First-principles data

Formula  Space group  Functional  Remark  Reciprocal of the direction-averaged inverse hole effective mass [m0]
La2LuAlO6  R-3  DFT (PBEsol)  doubtful  1.439
Sc2InAlN4  R-3m  r2SCAN meta-GGA  -  0.647
K3RbMgAs2  R3m  r2SCAN meta-GGA  -  2.030
CdZn3Se2Te2  Cm  r2SCAN meta-GGA  -  0.286